* MgIn6Br8 (R-3, no. 148): r²SCAN+rVV10 mean Bader basin volume (Mg) 5.9 Å³, mean Bader basin volume (In) 31.6 Å³, mean Bader basin volume (Br) 36.2 Å³
* NiCrAsO6 (P4_2nm, no. 102): HSE06 calculated least direct gap 0.46 eV
* Ag3(PF6)Br2 (C2/m, no. 12): r²SCAN shifted to the HSE06 gap onset of direct absorption at 1 per μm 4.34 eV, calculated onset above band gap 1.14 eV, onset of direct absorption at 10 per μm 5.12 eV, direct absorption at 589 nm 0.00 per μm, efficiency of an ideal solar cell 0.5 μm thick by direct absorption 0.5 %
* Ti4VRu3 (Pmmm, no. 47): r²SCAN + spin-orbit coupling magnetic anisotropy constant 0.064 MJ/m³, magnetic anisotropy energy 0.047 meV per magnetic atom
* MnU2O2Se3 (I4/mmm): r2SCAN magnetisation 0.68 T, spin polarisation at Fermi level 100 %
* AuZn2Ga8 (C2/m, no. 12): r2SCAN colour CIELAB (L*) 89, colour CIELAB (a*) 1, colour CIELAB (b*) 0.00, colour CIELAB (C*) 1
* ordered Na1.5Li1.5TiF6 (P-1, no. 2): r²SCAN+U mean Bader basin volume (Na) 8.2 Å³, mean Bader basin volume (Li) 2.9 Å³, mean Bader basin volume (Ti) 8.0 Å³, mean Bader basin volume (F) 15.7 Å³
* AmTaN3 (Pnma, no. 62): r2SCAN electrons per atom (filled shells, Am 6d) 1.4, band centre from the Fermi level (filled shells, Am 6d) -3.38 eV, electrons per atom (filled shells, Am 5f) 6.1, band centre from the Fermi level (filled shells, Am 5f) -1.18 eV, electrons per atom (filled shells, Ta 5d) 2.6, band centre from the Fermi level (filled shells, Ta 5d) -3.94 eV
* ScAm2NbO6 (P2_1/c, no. 14): r²SCAN shifted to the HSE06 gap refractive index at long wavelengths 3.29, electronic permittivity 10.8, refractive index at 589 nm 0.73, birefringence at long wavelengths 0.229, birefringence at 589 nm 0.160, onset of direct absorption at 1 per μm 0.94 eV
* Na2BeGe2O6 (Fdd2, no. 43): HSE06 calculated least direct gap 5.43 eV, calculated band gap with spin-orbit coupling 5.43 eV
* HfPdGa (P-62m, no. 189): r2SCAN energy of formation -0.74 eV/atom
* BaNi3Al2 (P6/mmm, no. 191): r2SCAN states at the Fermi level 0.37 per eV per atom
* Ag7VF12 (R-3, no. 148): r2SCAN site moments (V) 0.29 μB
* K3Sb (potassium antimonide) (P6_3/mmc, no. 194): r²SCAN+rVV10 energy above hull 0.0 meV/atom, cohesive energy 1.94 eV/atom, density 2.36 g/cm³, formation energy with spin-orbit coupling -0.552 eV/atom; vs experiment: density 2.36 g/cm³ (hexagonal, Na3As type, X-ray density), formation enthalpy -188 kJ/mol (hexagonal DO18, 298 K)
* Ba6RhPd (C2/m, no. 12): r²SCAN+rVV10 mean Bader charge (Ba) 0.60 e, mean Bader charge (Rh) -1.93 e, mean Bader charge (Pd) -1.68 e
* Rb2LiLuSb2 (Ibam): r²SCAN+rVV10 quadrupole coupling size (Li) 0.064 MHz, highest NQR line (Li) 0.034 MHz, field gradient Vzz (Lu) 10.8 ×10²¹ V/m², field gradient's asymmetry (Lu) 0.87, quadrupole coupling size (Lu) 910 MHz, highest NQR line (Lu) 179 MHz
* CuHg2TeO6 (C2/m, no. 12): r²SCAN+U field gradient Vzz (Cu) -13.9 ×10²¹ V/m², field gradient's asymmetry (Cu) 0.01, quadrupole coupling size (Cu) 74.1 MHz, highest NQR line (Cu) 37.0 MHz, field gradient Vzz (Te) -9.53 ×10²¹ V/m², field gradient's asymmetry (Te) 0.13
* PtAuZn2 (P4/mmm, no. 123): r2SCAN shear modulus 34.5 GPa, Young's modulus 96.4 GPa, Poisson ratio 0.40, density 14.5 g/cm³, hydrostatic bulk modulus 158 GPa, universal anisotropy index 1.0
* Fr2KSmF6 (Fm-3m): r2SCAN volume 22.2 Å³/atom
* CdZn(SeCN)4 (I-4): r2SCAN shear modulus 4.2 GPa, Young's modulus 11.1 GPa, Poisson ratio 0.31, density 3.21 g/cm³, hydrostatic bulk modulus 7.5 GPa, universal anisotropy index 2.6; vs experiment: density 3.338 g/cm³ (tetragonal, single crystal, X-ray density)
* ZrPdAuAl (P6_3mc, no. 186): r2SCAN plasma frequency 3.23 eV, rms Fermi velocity 3.26 ×10⁵ m/s, resistivity times mean free path 18.0 ×10⁻¹⁶ Ω m², lowest plasma frequency 2.58 eV, highest plasma frequency 3.52 eV, resistivity times mean free path along best axis 16.7 ×10⁻¹⁶ Ω m²
* Ge2SbTe4 (C2/m, no. 12): r²SCAN+rVV10 energy of formation -0.01 eV/atom
* Ag4Sb (I4/m): r2SCAN plasma frequency 5.34 eV, rms Fermi velocity 8.37 ×10⁵ m/s, resistivity times mean free path 15.8 ×10⁻¹⁶ Ω m², lowest plasma frequency 4.80 eV, highest plasma frequency 5.59 eV, resistivity times mean free path along best axis 14.9 ×10⁻¹⁶ Ω m²
* Tl2AgSn3S8 (R3m, no. 160): r²SCAN+rVV10 magnetisation 0.031 T, spin polarisation at Fermi level -95 %